Computed values

Within DD-RSH-CAM with spin-orbit coupling, chalcopyrite AlAgSe2 is found to have a computed smallest vertical gap relative to the band gap Eg, both from DD-RSH-CAM of 0.00 eV.

Within r²SCAN, Ba2InNbO6 in Fm-3m is found to have a net magnetic moment μ of 0.00 Bohr magnetons per atom.

Within HSE06, CdSO4 in #63 is found to have a net magnetic moment μ of 0.00 Bohr magnetons per atom.

Within r²SCAN, the (100) surface plane of AgPd2Mg in #139 is found to have a surface energy σ of 1.32 J/m².

Ti5CuSb2 in I4/mcm was studied in r²SCAN, where its shear modulus of elasticity equals 62 GPa and its elastic modulus (E) equals 158 GPa.

The (110) surface of cubic MoF6 in Im-3m was studied in r2SCAN+rVV10, where its surface energy σ equals 0.04 J/m².

Within r²SCAN, HfLa2N3 in #15 is found to have a net magnetic moment μ of 0.00 Bohr magnetons per atom.

The (10-10) surface plane of Zn3Cu2Ba in #191 was studied in the study of adsorption in HSE06+D4 (starting from r2SCAN+rVV10's structures), where its ΔE_H* (HSE06+D4) equals -0.444 eV.